compound & symmetry & functional & result \\
\hline
YCdGe & #139 & DFT-r2SCAN & phonon-limited resistivity at 300 K along the best direction in r2SCAN 13.79 μΩ cm; ratio of the highest to the lowest resistivity by direction in r2SCAN 3.34; phonon-limited resistivity at 77 K by Ziman's formula in r2SCAN 2.90 μΩ cm; rise of the phonon-limited resistivity with temperature at 300 K in r2SCAN 0.358 % per K; Drude lifetime of the electrons at 300 K 19.1 fs; plasma energy in r2SCAN 3.78 eV \\
Cs$_2$GaF$_5$ & #123 & DFT-HSE06 & calculated least direct gap 7.86 eV \\
Li2ZnCl4 & I-42m & r²SCAN, for one domain at 0 K & size of the longitudinal piezoelectric coefficient d along c 0.0 pC/N \\
LiZnAuCl$_4$ & #3 & r²SCAN+rVV10 & density 4.08 g/cm³; cohesive energy 2.98 eV/atom \\
SrPd$_2$Ga$_2$ & #139 & DFT-r2SCAN & share of sunlight that a flat surface absorbs 29 %; plasmonic quality −ε1/ε2 at 633 nm 1.10; reflectance at 633 nm 71 %; transmittance of daylight through a film 10 nm thick 46 % \\
ZnGaBO$_4$ & #82 & DFT-HSE06 & volume 11 Å³/atom \\
AgGaCl$_5$ & #82 & r²SCAN+rVV10 & least plasma energy over polarisations 0.20 eV; share of sunlight that a flat surface absorbs 73 %; plasmonic quality −ε1/ε2 at 633 nm 0.00; reflectance at 633 nm 31 %; contrast of the reflectance between polarisations at 633 nm 57 points \\
HgSeO₂F & P2₁/c & r²SCAN+rVV10 & formation energy -1.0 eV/atom \\